Computed values

In the lab, Mn4N (Pm-3m) shows an ordered moment of 0.9 μB (for Mn, face-centre Mn site, antiparallel to corner Mn). When antiperovskite tetramanganese nitride (space group No. 221) is calculated with r2SCAN, the density of states within about 0.2 eV of the Fermi level is 0.848 states/eV per atom, the spin polarisation near the Fermi level is -63.50 % and the largest spin moment on one atom is 3.967 μB.

We ran HSEsol on monoclinic ScMo5 (space group No. 12) (ε_biax = +1.5% in the (001) plane) and found that its density of states within about 0.2 eV of the Fermi level is 0.547 states/eV per atom, its energy relative to the unstrained cell is 9.486 meV/atom and its mean in-plane stress, positive in tension is 6.134 GPa.

We ran rVV10 on orthorhombic cobalt monoboride (CoB) (space group No. 62) (shear strain of +1.5% between the [001] and [010] directions) and found that its density of states within about 0.2 eV of the Fermi level is 0.262 states/eV per atom, its energy relative to the unstrained cell is 1.119 meV/atom and its shear stress is 3.047 GPa.

We ran r2SCAN-L on Cu2ZnPbSe4 (space group I-4) and found that its density of states within about 0.2 eV of the Fermi level is 0.317 states/eV per atom.

We ran PBEsol on cubic La3Al (space group No. 221) and found that its density of states within about 0.2 eV of the Fermi level is 1.276 states/eV per atom, its Drude plasma energy (mean over directions) is 4.446 eV and its resistivity times mean free path, ρλ (mean over directions) is 10.84 10⁻¹⁶ Ω m².

We ran r2SCAN on TiWSe2Te2 (space group P3m1) (on the lattice of NbWSe2Te2) and found that its density of states within about 0.2 eV of the Fermi level is 0.234 states/eV per atom.

We ran WC on tetragonal TaVWRu (space group No. 99) (uniaxial strain ∥ [110]: -1.5%) and found that its density of states within about 0.2 eV of the Fermi level is 0.524 states/eV per atom and its mean Fermi velocity is 3.290 10⁵ m/s.

We ran r2SCAN on GeSi6C (space group R3m) (+0.8% uniaxial strain along [1-100]) and found that its density of states within about 0.2 eV of the Fermi level is 0.037 states/eV per atom, its energy relative to the unstrained cell is 0.593 meV/atom and its uniaxial stress, positive in tension is 1.308 GPa.